transition-state theory on rev-vdW-DF2//r2SCAN+rVV10 run on (2×1)-reconstructed Si(100) with each dimer capped by one OH and one H (OH groups all on the same side of the row), reaction O-[C3H9Si]* + HfCl4 → O-HfCl3* + [C3H9Si]Cl at a full inhibitor layer of (dimethylamino)trimethylsilane (bound by SiMe3(NMe2) + H* → SiC3H9* + C2H7N; 3.4 per nm²), at a gas pressure of 10 Pa, in a 1.18 nm² simulation cell (remark: not checked against measurements; from a constrained structure, not a true saddle; with estimated vibrations) finished: activation energy for reaction out of the adsorbed state from the Arrhenius equation at 250 °C = 3.38 eV, log10(k/s⁻¹) from the adsorbed state at 250 °C = -21.2, log10 of the probability of reaction per gas-surface collision at 250 °C = -36.0
rev-vdW-DF2//r2SCAN+rVV10 run on W(110) (clean surface), WF6 adsorbed on a full inhibitor layer of acetic acid (bound by AcOH → C2H3O2* + ½ H2; 7.4 per nm²), simulation cell cross-section 1.48 nm² (remark: not checked against measurements; the adsorbed precursor is ionized, so this holds only at about one per cell) finished: energy change on adsorption of the intact molecule (negative if bound) = -0.88 eV
transition-state theory on r2SCAN+rVV10 run on a-HfO2 with 6.7 F/nm², reaction HfCl4 → HfCl3* + Cl* at a full inhibitor layer of aniline (bound by aniline → aniline*; 3.3 per nm²), at a gas pressure of 10 Pa, in a 1.19 nm² simulation cell (remark: not checked against measurements; from a constrained structure, not a true saddle; one patch of a glass that a learned potential made; the slab has a lower form; the true top may be higher; with estimated vibrations) finished: lg(A/s⁻¹) for the forward reaction of the adsorbed reactant, T = 250 °C = 11.7
transition-state theory on r2SCAN+rVV10 run on native oxide of molybdenum, modeled as amorphous MoO3 with 4.1 OH per nm², reaction C4H12NOSi* + H* → C4H13NOSi at a full inhibitor layer of bis(dimethylamino)dimethylsilane (bound by SiMe2(NMe2)2 + H* → SiC4H12N* + C2H7N; 2.0 per nm²), simulation cell cross-section 1.46 nm² (remark: this method missed its lab check on layers' densities and losses; one patch of a glass that a learned potential made) finished: base-10 logarithm of the per-site net rate in s⁻¹ at 150 °C, assuming no competing reactions = -5.4, base-10 logarithm of the per-site net rate in s⁻¹ at 250 °C, assuming no competing reactions = -1.7, base-10 logarithm of the per-site net rate in s⁻¹ at 350 °C, assuming no competing reactions = 0.7, base-10 logarithm of the per-site net rate in s⁻¹ at 450 °C, assuming no competing reactions = 2.4